Q: What does r2SCAN give for a Mo_Ni substitutional defect at the Σ5 (310)[001] symmetric tilt GB in NiSi2 (fluorite) (substituting for Ni 2.3 Å from the boundary plane, one solute atom per 0.92 nm²) (remark: not checked against measurements)?
A: The energy of the segregated solute minus that of the solute on a substitutional site in bulk NiSi2 is 0.42 eV.

Task: estimate the harmonic transition-state theory on r²SCAN+rVV10//rev-vdW-DF2 result for the elementary step ZrF4(ads) + SiCl3(ads) → ZrF3(ads) + SiCl3F(ads) on Si-terminated ZrSi2(021) (c < a < b axis setting) (remark: the same calculation in rev-vdW-DF2 missed its lab check on barriers; further bonds break past the saddle).
Answer: 200 °C forward rate constant per site at unit coverages, log10(k/s⁻¹) -0.1, 300 °C forward rate constant per site at unit coverages, log10(k/s⁻¹) 2.3, 400 °C forward rate constant per site at unit coverages, log10(k/s⁻¹) 3.9 and log10 kb (s⁻¹ per site, unit coverages) at 300 °C 9.2

Q: What does rev-vdW-DF2//r²SCAN+rVV10 give for SiHMe3 adsorbed on fluorinated rutile TiO2(110), with 5.2 terminal F and 5.2 bridging F per nm² (coverage 0.87 per nm², intact) (remark: not checked against measurements; depends on the slab's thickness; the surface is metastable, as it has a lower form; at best metastable, as a reacted form is lower in r2SCAN+rVV10)?
A: The ΔE_ads (negative means binding) is -0.27 eV.

Q: What does HSE06 give for interstitial tungsten in ordered Ga0.5Al0.5Sb [P-4m2] (an ordered alloy) (remark: a lower state may be missing; spin-orbit coupling matters here, and is left out; less sure for a partly filled d or f shell; this method missed its lab check)?
A: The ε(1+/0) − Ev is 0.52 eV and the donor ionization energy (1+/0) is 0.57 eV.

Task: estimate the DD-r²SCAN result for a silver-for-titanium substitution in antiferrodistortive TiSrO3 (net spin 0 μB at charge +1 and 1 μB at charge 0) (remark: the same atoms are lower as another defect; one charge is never the lowest (negative U); the carrier changes its orbital on the way; depends on the cell's size; may include a distortion of the host itself; from an extrapolated curve; such barriers missed their lab check, and real ones can be far lower).
Answer: classical e⁻ capture barrier (CCD curve crossing, q_initial = +1) 0.50 eV

Task: estimate the rev-vdW-DF2 result for CHCN on Al/Ru-terminated RuAl(110).
Answer: minimum bond length from adsorbed-species carbon to surface ruthenium 2.07 Å, minimum bond length from adsorbed-species carbon to surface aluminum 2.19 Å, minimum bond length from adsorbed-species nitrogen to surface ruthenium 1.98 Å, minimum bond length from adsorbed-species nitrogen to surface aluminum 2.13 Å, r(C–H) within the adsorbate 1.10 Å and d(C–C) in the adsorbate 1.43 Å

Task: estimate the r2SCAN result for diffusion of In along the coincidence interface between Rh(111) and Ti-terminated TiN(111) (matched at 16:13 surface cells, rotated by 13.9°, TiN strained by -0.4% and -0.4%) (remark: this method missed its lab check; an idealized interface; metastable, as the host can rebuild around the defect).
Answer: activation energy for diffusion along [-101] (including any defect formation energy) 3.15 eV, activation energy for diffusion along [1-21] (including any defect formation energy) 3.15 eV, minimum activation energy over directions, referenced to bulk diffusion -0.28 eV and effective boundary activation energy with segregation, Qgb + E_seg, minus the bulk activation energy (lowest-Q direction) -0.54 eV

Q: What does r²SCAN with semicore states give for an O atom (bonded to 2 In and 1 Ga at 1.88 to 2.06 Å) in amorphous ternary oxide containing indium and gallium in a mole ratio of 1 to 2 (defect-free, quenched sample 3) (remark: such values missed their lab check; a learned potential made the glass)?
A: The ¹⁷O quadrupolar coupling constant C_Q is 5.43 MHz.

Q: What does rev-vdW-DF2 give for SiH2CH3 adsorbed on Co/Si-terminated CoSi(100) precovered with 6.8 CH3 per nm² (1.17 nm² cell) (remark: the layer rearranges into a higher form than its reference, and a lower one may exist)?
A: The minimum bond length from adsorbed-species silicon to surface cobalt is 2.28 Å, the shortest bond from adsorbate Si to surface Si is 2.71 Å, the minimum bond length from adsorbed-species hydrogen to surface cobalt is 1.57 Å, the r(C–H) within the adsorbate is 1.10 Å, the r(C–Si) within the adsorbate is 1.90 Å and the longest intra-adsorbate Si-H bond length is 1.72 Å.

Q: What does RPBE//rev-vdW-DF2 give for the reaction MoH2(EtCp)2* → MoH2(EtCp)* + (EtCp)* on Mo(110) (remark: an adsorbate's ring lies on the surface, and has nearly left its metal; it probably has a faster way to split)?
A: The activation energy from the adsorbed reactant is 0.42 eV.

Task: estimate the ωB97M-V/SMD//B3LYP-D4 result for the second intermediate in the aqueous cleavage of the Si-N bond of Si(NH2)3-NH2 (a cluster model of silicon nitride) by NH3 (3 further explicit waters, etchant at 1 mol/L, associative path; at this point: adduct).
Answer: Wiberg bond order between the central Si and the leaving N 0.47, IAO-derived charge of the silicon center 1.68 e and leaving N atom charge (IAO) -0.78 e

Task: estimate the HSE06 result for Hf-site In near the a-HfO2/a-In2O3 interface (5.4 Å into the amorphous HfO2 from interface 1, at a site bonded to 7 O) (remark: one site in one model).
Answer: net magnetic moment (spin only) in charge state 0 1 μB, minimum bond length at the In atom (In–O bond), charge state 0 2.149 Å, intrinsic atomic orbital (IAO) partial charge of In in charge state 0 1.20 e and largest Hirshfeld-projected spin on any one atom, an O atom, charge state 0 0.62 μB